First-principles data

CrN2 in P63/mmc, interstitial C
functional: r²SCAN
remark: with the framework broken
binding energy for single-C insertion: -6.73 eV